[r2SCAN+rVV10] tetragonal (P42/nmc) ZrO2, clamped to the polar phase's (111) plane at 0% biaxial strain, in its own lowest orientation: mass per unit volume = 6.081 g/cm³, effective polar phonon frequency = 209 cm^-1
[PBE0-D3(BJ)//ωB97X-D3(BJ)] gas-phase ion-pair formation e⁻ + Mo(MeCp) → Mo⁺ + MeCp⁻ + e⁻ (remark: not checked against measurements): thermochemical threshold at 0 K = 7.73 eV
[HSE06-D3(BJ)//r2SCAN+rVV10] amorphous SiO2 surface with an OH density of 4.1 nm⁻², reaction [C2H3O2]* + Mo(CO)6 → [C2H3O2]Mo(CO)5* + CO at a full inhibitor layer of acetic acid (bound by AcOH + OH* → C2H3O2* + H2O; 3.4 per nm²), less one molecule per cell,, surface cell area 1.45 nm² (remark: not checked against measurements; one patch of a glass that a learned potential made; the slab has a lower form): transition-state energy relative to the separated reactants = 0.83 eV, reaction barrier from the adsorbed state = 1.49 eV, E(adsorbed products) − E(separated reactants) = 0.21 eV, reaction energy to the fully separated products, referenced to the separated reactants = 0.43 eV
[transition-state theory on ωB97M-V//r2SCAN+rVV10] Si(100)-(2×1):H with one H on each dimer atom, etch step (*O)(*Si)(*SiH)SiF + HF(g) + H2O(g) → (*O)(*Si)SiF2 + *SiH2 + H2O(g) (HF breaking the Si-Si dimer bond, with H2O as the proton's relay; O inserted in one of its back bonds), 1.18 nm² supercell (remark: r2SCAN+rVV10 missed its lab check on barriers): log10 k (k in s⁻¹) at 25 °C, starting from the adsorbed state = -8.8, log10 k (k in s⁻¹) at 250 °C, starting from the adsorbed state = -0.4, log10 k (k in s⁻¹) at 600 °C, starting from the adsorbed state = 4.0
[rev-vdW-DF2] parallel H-MoTe2 bilayer switching from AbA BcB to AbA CaC stacking by interlayer sliding, sites labeled bottom to top, uppercase for anions and lowercase for cations (remark: not checked against measurements; sensitive to the choice of valence shells): shear domain-wall energy per unit length in the FK model = 0.915 eV/nm, Frenkel-Kontorova tensile soliton energy = 1.466 eV/nm, tensile soliton width (Frenkel-Kontorova model) = 5.23 nm
[PBE0-D3(BJ)] gas-phase reaction Mn(hfac)2 → Mn(hfac) + hfac, hfac: hexafluoroacetylacetonato (remark: not checked against measurements): bond dissociation enthalpy, ΔH_298 = 460.8 kJ mol⁻¹, ΔS_rxn at 298 K and 1 bar = 216 J/(mol K)
[HSE06 on r2SCAN geometries] amorphous 2:3:1 indium-gallium-zinc oxide, Ga atom (bonded to 4 O; 2.58 Å from the defect) at interstitial H (charge -1; as a hydroxyl; nearest metals Ga at 2.5 Å, Ga at 2.6 Å, Ga at 2.6 Å, In at 2.9 Å and In at 2.9 Å) (remark: such values missed their lab check; a learned potential made the glass; it may ionize in a larger cell; metals trap two of the electrons, and in HSE06 such forms are almost never as stable as charge +1; the sign means little, as η is near 1): C_Q(⁷¹Ga) = 13.8 MHz
[HSE06] rocksalt MgO, point defect Au_Mg, lowest-energy structure taken separately for each charge (remark: not checked against measurements): relaxation volume ΔV_rel of the -1 charge state, Fermi energy at the valence band edge = 14.6 Å^3, relaxation volume in charge state -1 with the Fermi level at the conduction band minimum = 4.3 Å^3, slope of defect formation energy vs. (001) biaxial tensile strain, charge state -1, Fermi level at VBM = -208 meV/%, strain derivative of the defect formation energy under uniaxial tension along [110], charge state -1, Fermi level at the VBM = -99 meV/%
[r2SCAN-D4//ωB97X-D3(BJ)] gas-phase DEA pathway from Rh(PF3)2 to the fragment anion PF3⁻ and its neutral counterpart Rh(PF3) (remark: not checked against measurements): thermochemical threshold at 0 K = 1.98 eV
[HSE06 on r2SCAN+rVV10 geometries] 5L WS2 (AbA BcB AbA CaC AcA), sites labeled bottom to top, uppercase for anions and lowercase for cations (remark: not checked against measurements): CBM at K vs. vacuum (top surface) = -3.803 eV, fraction of the CBM state localized on layer 1 from the bottom = 0.00 %, fraction of the CBM state localized on layer 2 from the bottom = 0.00 %, fraction of the CBM state localized on layer 3 from the bottom = 0.00 %, fraction of the CBM state localized on layer 4 from the bottom = 100 %, fraction of the CBM state localized on layer 5 from the bottom = 0.00 %
[r2SCAN-D4/SMD//B3LYP-D4 with no outer waters] aqueous conversion of [CuI(H2O)4]⁺ (square pyramidal, doublet) to [CuI(H2O)3]⁺ (square planar, doublet), H₂O(l) used to balance the equation (remark: not checked against measurements): change in standard Gibbs free energy at 25 °C = 17.1 kJ mol⁻¹
[r2SCAN] low-density amorphous structure of InGaZnO4 at 4.75 grams per cubic centimetre, Zn atom (bonded to 3 O; to 4 O without the defect; 2.55 Å from the defect) at an O vacancy holding two H (charge +2; as one H on metal and a hydroxyl; the missing O was bonded to 2 In and 1 Zn; nearest metals In at 2.0 Å, Zn at 2.5 Å, Zn at 2.8 Å, Zn at 3.7 Å and Ga at 4.0 Å) (remark: not checked against measurements; a learned potential made the glass; includes a lasting rearrangement of the glass; without the cell's charged background, about 0.2 eV higher per unit of positive charge; with the core hole its sign may differ): initial-state Zn 1s core-level binding energy shift relative to the Zn average in the defect-free film = 0.73 eV, initial-state Zn 1s core-level shift (CLS) from the same atom's binding energy in the pristine structure = 0.62 eV